Simulation summary

HfBr3(ads) on HfSi(210) (Si-term., b < c < a) was studied in rev-vdW-DF2, where its shortest adsorbate-to-substrate Hf–Si bond distance equals 2.63 Å, its shortest adsorbate-surface Hf-Hf bond length equals 3.32 Å, its shortest adsorbate-to-substrate Br–Hf bond distance equals 2.78 Å and its longest hafnium-bromine bond length in the adsorbate equals 2.61 Å.